DFT results

- α-quartz SiO2(0001) with 9.7 geminal silanols per nm², Cl atom (bonded to B; one of 3 alike) of intact adsorbed BCl3, coverage 0.70 per nm²: HSE06 ΔSCF on r²SCAN+rVV10 geometries (remark: not checked against measurements) Cl 2p3/2 binding energy shift relative to Cl bonded to B in gas-phase BCl₃ -2.03 eV
- bare Ir(111), Cl atom (bonded to Si) of intact adsorbed SiCl4, coverage 0.98 per nm²: r²SCAN ΔSCF on r²SCAN+rVV10 geometries (remark: not checked against measurements; at best metastable, as a reacted form is lower; a charge-transfer final state, so the main line may lie higher) Cl 2p3/2 BE shift (after adding the work function of the surface without adsorbates, reference: Cl attached to Si in SiCl₄ vapor) -2.38 eV, Cl 2p3/2 final-state shift (screening part only) vs. Si-bonded Cl in SiCl₄(g), after adding the adsorbate-free surface work function -2.26 eV
- bare (0001)-oriented ruthenium surface, Cl atom (bonded to 3 Ru of the surface) of the adsorbed product of the step MoOCl4 → MoOCl3* + Cl*, coverage 0.99 per nm²: RPBE ΔSCF on r²SCAN+rVV10 geometries (remark: not checked against measurements; the product may have lower forms) Cl 2p3/2 BE shift (after adding the work function of the surface without adsorbates, reference: Cl attached to Mo in MoOCl₄ vapor) -1.94 eV
- hydroxyl-terminated α-Al₂O₃(0001) at a bridging OH coverage of 15.3 nm⁻², Cl atom (in Cl3Ti; bonded to Ti; accepting an H bond from O; Cl-Ti 2.27 Å; one of 2 alike) of the adsorbed product of the step O-H* + TiCl4 → O-TiCl3* + HCl, coverage 0.73 per nm²: PBEsol ΔSCF on r²SCAN+rVV10 geometries (remark: not checked against measurements; the product may have lower forms) Cl 2p3/2 binding energy shift relative to Cl bonded to Ti in gas-phase TiCl₄ -3.40 eV
- unpassivated silicon (100) in the p(2×2) tilted-dimer structure, Cl atom (in Cl5Si2; bonded to Si; Cl-Si 2.07 Å; one of 4 alike) of reacted Si2Cl6 (split into Cl5Si2 (on Si) and Cl (on Si)), coverage 0.85 per nm²: PBEsol ΔSCF on r²SCAN+rVV10 geometries (remark: not checked against measurements; other products may be lower) Cl 2p3/2 binding energy shift relative to Cl bonded to Si in gas-phase Si₂Cl₆ -1.75 eV
- bare (110)-oriented molybdenum surface, Cl atom (in Cl3Ti; bonded to Ti, and to 2 Mo of the surface; Cl-Ti 2.46 Å, Cl-surface Mo 2.56 to 2.87 Å) of the adsorbed product of the step TiCl4 → TiCl3* + Cl*, coverage 0.89 per nm²: RPBE ΔSCF on r²SCAN+rVV10 geometries (remark: not checked against measurements; the product may have lower forms) Cl 2p3/2 BE shift (after adding the work function of the surface without adsorbates, reference: Cl attached to Ti in TiCl₄ vapor) -2.20 eV
- HfO₂(-111) (monoclinic, clean surface), Cl atom (bonded to Ti) of intact adsorbed TiCl4, coverage 0.76 per nm²: HSE06 ΔSCF on r²SCAN+rVV10 geometries (remark: not checked against measurements) Cl 2p3/2 binding energy shift relative to Cl bonded to Ti in gas-phase TiCl₄ -1.65 eV